Q: What does DFT-LDA give for CaYPd4Al2 in P-6m2?
A: The DOS near EF (about ±0.2 eV) is 0.511 states/eV per atom.

Q: What does HSE06 hybrid DFT give for the (11-20) surface of Mo3W4 in R3m, no. 160 (4.4 Å thick film)?
A: The DOS near EF (about ±0.2 eV) is 0.668 states/eV per atom.

Task: estimate the r2SCAN+rVV10 result for Zn4Pt5Fe in P4/mmm, no. 123.
Answer: DOS near EF (about ±0.2 eV) 0.324 states/eV per atom, spin polarization ratio near the Fermi energy -33.80 % and largest atomic spin magnetic moment 3.365 μ_B

Q: What does r2SCAN meta-GGA give for the (001) surface of Zr3Sc2C4 in C2/m, no. 12 (14.1 Å thick film)?
A: The DOS near EF (about ±0.2 eV) is 0.454 states/eV per atom.

Task: estimate the rev-vdW-DF2 result for Ag2PdBa in R-3m, no. 166.
Answer: DOS near EF (about ±0.2 eV) 0.422 states/eV per atom and mean Fermi speed 6.043 10⁵ m/s

Q: What does mBEEF give for the (10-10) surface of Sc2MgB6 in P6/mmm, no. 191 (9.3 Å thick film)?
A: The DOS near EF (about ±0.2 eV) is 0.233 states/eV per atom.

Task: estimate the DFT-LDA result for the (10-10) surface of Al6FeSi2 in P-62m, no. 189 (11.5 Å thick film).
Answer: DOS near EF (about ±0.2 eV) 0.274 states/eV per atom

Q: What does GGA-PBEsol give for the (10-10) surface of In3Pt2RhMg3 in P-62m, no. 189 (13.3 Å thick film)?
A: The DOS near EF (about ±0.2 eV) is 0.489 states/eV per atom.

Q: What does GGA-PBEsol give for the (001) surface of AgBaSi in P2_13, no. 198 (13.6 Å thick film)?
A: The DOS near EF (about ±0.2 eV) is 0.573 states/eV per atom.

Task: estimate the vdW-DF2 result for the (010) surface of GaPt2Zr2 in C2/c, no. 15 (8.4 Å thick film).
Answer: DOS near EF (about ±0.2 eV) 0.901 states/eV per atom

Q: What does HSE06 hybrid DFT give for the (11-20) surface of PtRu6 in R-3m, no. 166 (5.4 Å thick film)?
A: The DOS near EF (about ±0.2 eV) is 0.891 states/eV per atom.

Q: What does HISS give for a (100) thin film of Al3PdSr (≈13 Å thick, Al → Ga substitution at the outermost Al sites) (remark: doubtful)?
A: The DOS near EF (about ±0.2 eV) is 0.375 states/eV per atom.

Task: estimate the r2SCAN+rVV10 result for RuNiCaGe2 in I-4m2, no. 119.
Answer: DOS near EF (about ±0.2 eV) 0.335 states/eV per atom

Task: estimate the HSEsol result for a (100) thin film of GaZnCuIr (≈10 Å thick, Cu → Au substitution at the outermost Cu sites) (remark: doubtful).
Answer: DOS near EF (about ±0.2 eV) 0.298 states/eV per atom

Task: estimate the HSE06 hybrid DFT result for C54 TiSi2.
Answer: DOS near EF (about ±0.2 eV) 0.287 states/eV per atom

Task: estimate the GGA-PBEsol result for the (11-20) surface of Mn2FeCo in R3m (4.9 Å film) (remark: doubtful: the cells may be in different spin or electronic states, so their differences needn't come from the stated change).
Answer: DOS near EF (about ±0.2 eV) 1.417 states/eV per atom and spin polarization ratio near the Fermi energy -9.23 %

Task: estimate the HSE12 result for the (10-11) surface of GaGeSb in R-3m, no. 166 (14.5 Å thick film).
Answer: DOS near EF (about ±0.2 eV) 0.196 states/eV per atom

Q: What does GGA-PBEsol give for the (110) surface of InCuPtHf in F-43m, no. 216 (9.1 Å thick film) (remark: doubtful)?
A: The DOS near EF (about ±0.2 eV) is 0.548 states/eV per atom.

Task: estimate the GGA-PBEsol result for the (001) surface of Ga5Au2 in C2/c, no. 15 (7.4 Å thick film).
Answer: DOS near EF (about ±0.2 eV) 0.374 states/eV per atom

Task: estimate the PBEsol+SOC result for the (100) surface of Mn2YbGe2 in I4/mmm, no. 139 (7.8 Å thick film) (remark: 4f moments left out).
Answer: DOS near EF (about ±0.2 eV) 0.564 states/eV per atom, largest atomic spin magnetic moment 2.865 μ_B and maximum on-site orbital magnetic moment (absolute value) 0.016 μ_B

Task: estimate the GGA-PBEsol result for the (110) surface of SnRuVTi in F-43m, no. 216 (6.7 Å thick film).
Answer: DOS near EF (about ±0.2 eV) 0.936 states/eV per atom, spin polarization ratio near the Fermi energy 29.14 % and largest atomic spin magnetic moment 2.196 μ_B

Q: What does GAM give for CaLaYAg in P4mm?
A: The DOS near EF (about ±0.2 eV) is 1.603 states/eV per atom.

Q: What does r2SCAN meta-GGA give for the (10-10) surface of GaTi2N MAX phase (12.9 Å thick film)?
A: The DOS near EF (about ±0.2 eV) is 0.656 states/eV per atom.

Q: What does mBEEF give for a (110) thin film of Au2ScMg (≈9 Å thick, Au → Cu substitution at the outermost Au sites)?
A: The DOS near EF (about ±0.2 eV) is 0.540 states/eV per atom.